First-principles data

Formula & Space group & System & Method & Remark & Formation energy E_f [eV] \\
\hline
BaAg2GaGe & P4/nmm & neutral Ga vacancy, 30-atom cell, from the pure elements & PBEsol & - & 1.06 \\
In3Ga5P7As & Cm & neutral P-on-Ga antisite (site 2 of 5), 32-atom cell, from the pure elements & HSE06 & doubtful: it includes the strain energy of another functional's geometry & 2.81 \\
SrPdZnGe2 (strontium palladium zinc germanide) & #119 & neutral Sr self-interstitial, 25-atom supercell, referenced to the pure elements & PBEsol & - & 3.51 \\
Ti-Nb compound Ti4Nb3 & #11 & neutral vacant Nb site (site 1 of 3), 28-site supercell, μ_Nb at the Nb-rich limit & HSE06 & doubtful: it includes the strain energy of another functional's geometry & 1.98 \\
La4SnSbSe2 & #10 & neutral Sb-on-Se antisite (site 2 of 2), 32-atom supercell, referenced to the pure elements & HSE06 & doubtful: it includes the strain energy of another functional's geometry & 1.46 \\
HgZn7S8 (mercury zinc sulfide) & #8 & neutral interstitial Cu, 32-atom supercell, referenced to the pure elements & HSE06 & doubtful: it includes the strain energy of another functional's geometry & 2.47 \\
Ta2Fe3Co & R-3m & neutral O interstitial, 24-atom cell, from the pure elements & BEEF-vdW & doubtful: it includes the strain energy of another functional's geometry & -1.07 \\
Ti2Te & I4/mmm & neutral H interstitial, 27-atom cell, Ti-rich & PBEsol & - & -0.36 \\
shandite Co3Sn2Se2 & #166 & neutral Co-on-Se antisite, 28-atom supercell, referenced to the pure elements & r²SCAN & - & 2.58 \\
La-In-Sn compound La14InSn & #123 & neutral vacant La site (site 5 of 5), 32-atom supercell, referenced to the pure elements & PET-MAD-S 1.6 (machine-learned potential) & - & 0.46 \\
SrInGeH & #156 & neutral vacant Sr site, 36-atom supercell, referenced to the pure elements & r²SCAN+D3(BJ)-ATM & doubtful: it includes the strain energy of another functional's geometry & 4.19 \\
Ta-Ru-Cu compound Ta5Ru6Cu & #71 & neutral vacant Ru site (14-fold site), 24-atom supercell, referenced to the pure elements & r²SCAN & - & 1.50 \\
Hg2Zn3S3Se2 & #160 & neutral Se-on-S antisite (site 1 of 3), 40-atom supercell, referenced to the pure elements & optPBE-vdW & - & 0.24 \\
AgAl2Te4 & P-42m & neutral Ag vacancy, 28-atom cell, from the pure elements & r²SCAN & - & -0.25 \\
Y-Hf-Rh compound YHf2Rh3 & #123 & neutral vacant Y site, 24-atom supercell, referenced to the pure elements & optB88-vdW & doubtful: it includes the strain energy of another functional's geometry & 2.44 \\
InSb2O4Br & #123 & neutral vacant In site, 32-atom supercell, referenced to the pure elements & SevenNet-0 (machine-learned potential) & - & 4.86 \\
Cs2NbClI5 & #107 & neutral vacant I site (site 2 of 2), 36-atom supercell, referenced to the pure elements & PBEsol & - & 1.77 \\
Ti4InSnC2 (titanium indium tin carbide) & #187 & neutral Ti-on-In antisite, 32-atom supercell, referenced to the pure elements & r²SCAN & - & 1.31 \\
Sc3In2AlN6 & Pmm2 & neutral In vacancy (site 1 of 2), 48-atom cell, from the pure elements & r²SCAN & - & 4.98 \\
In5NP4 & #82 & neutral vacant In site (next to 1 N), 30-atom supercell, referenced to the pure elements & LDA & doubtful: it includes the strain energy of another functional's geometry & 3.34 \\
Ta-V-W-Mo compound TaVW4Mo2 & #115 & neutral vacant W site (site 3 of 3), 32-atom supercell, referenced to the pure elements & HSE06 & doubtful: it includes the strain energy of another functional's geometry & 4.41 \\
BaPtAl2 & Cmcm & neutral Al-on-Pt antisite, 32-atom cell, from the pure elements & MS-B86bl & doubtful: it includes the strain energy of another functional's geometry & 2.37 \\
MgY2ScC (magnesium yttrium scandium carbide) & #123 & neutral vacant Mg site, 40-atom supercell, referenced to the pure elements & PET-OMAD-S (machine-learned potential) & - & 1.18 \\
HfFeB4 (hafnium iron boride) & #65 & neutral interstitial C, 24-atom supercell, referenced to the pure elements & PBEsol & - & 4.78 \\